Simulation summary

YPt2Ga3 [P6/mmm] by r²SCAN → mean Bader basin volume (Y) 15.7 Å³, mean Bader basin volume (Pt) 21.4 Å³, mean Bader basin volume (Ga) 15.4 Å³
Pd9InGa2 [No. 123] by r²SCAN → mean Bader charge (Pd) -0.25 e, mean Bader charge (In) 0.85 e, mean Bader charge (Ga) 0.69 e
SrZn3Al [No. 107] by r²SCAN → calculated band gap 0.00 eV
TlEu(SO4)2 [No. 13] by r²SCAN → electron density of states mass 20 m_e, effective density of conduction states at 300 K 2.2e+21 per cm³, distance to the next conduction band of its spin 0.00 eV, distance to the conduction bottom of the other spin 3.93 eV, hole mass 17 m_e, hole density of states mass 10 m_e
Cs2EuI4 [No. 139] by r²SCAN+rVV10 → electron mass (in the ab plane) 0.34 m_e
CsRbCaH4 [No. 107] by r²SCAN shifted to the HSE06 gap → onset of direct absorption at 1 per μm 4.20 eV, calculated onset above band gap 0.00 eV, onset of direct absorption at 10 per μm 4.54 eV, direct absorption at 589 nm 0.00 per μm, efficiency of an ideal solar cell 0.5 μm thick by direct absorption 0.0 %
Mg2Al7 [No. 162] by r²SCAN → mean interband ε2 from 800 to 2500 nm 67
KSrPrBr6 [No. 163] by r²SCAN+rVV10 → formation energy -2.17 eV per atom
Sr2NiIrZn6 [No. 166] by r²SCAN → mean interband ε2 from 800 to 2500 nm 26
Nd10Au3As8O10 [I4/m] by r²SCAN → states at Fermi level with spin-orbit coupling 0.05 per eV per atom
Cs2SbH [No. 62] by r²SCAN+rVV10 → distance to the next valence band 0.00 eV
SrCaMgBi2 [No. 36] by r²SCAN shifted to the HSE06 gap+SOC → refractive index at long wavelengths 3.48, electronic permittivity 12.1, refractive index at 589 nm 4.18, birefringence at long wavelengths 0.038, birefringence at 589 nm 0.289, onset of direct absorption at 1 per μm 0.70 eV
Al2GeO4 [No. 40] by r²SCAN shifted to the HSE06 gap → refractive index at 589 nm (along a) 1.79, refractive index at 589 nm (along b) 1.73, refractive index at 589 nm (along c) 1.83
La4C2Se [No. 166] by r²SCAN+rVV10 → formation energy -0.79 eV per atom
BeSnSb2 [No. 122] by r²SCAN+rVV10 → calculated least direct gap 0.45 eV, calculated band gap with spin-orbit coupling 0.00 eV
ordered Ga1.75Al0.25O3 [No. 2] by r²SCAN → hole mass (at 38° from the normal to the ab plane) 2.7 m_e, hole mass (at 11° from a) 4.3 m_e, hole mass (at 45° from c) 9.6 m_e